Calculated properties

orthorhombic Pt2PdSi (101) (Pnma) by DFT (r2SCAN) → surface formation energy 1.6 J/m^2
monoclinic YRuSi2 (P2_1/m) by DFT (PBEsol) → mean energy for a set of vacant lattice sites 2.25 eV
tetragonal LiRu2O6 (P4_2/mnm), neutral vacant O site (Va_O), under oxygen-rich conditions by DFT (r2SCAN) → energy of formation 1.3 eV
corundum-type Mg4Ta2O9 by a calculation of effective masses (r²SCAN on HSE06's structure, without spin-orbit coupling) → ⟨m_h*⟩ 3.38 mₑ, hole effective mass in the lightest direction 2.71 mₑ, largest principal effective mass of holes 6.66 mₑ, valence-band DOS effective mass 7.79 mₑ, splitting between the top two valence bands at the VBM 0.09 eV, smallest energy separation to the next band among states near the valence band maximum 0.00 eV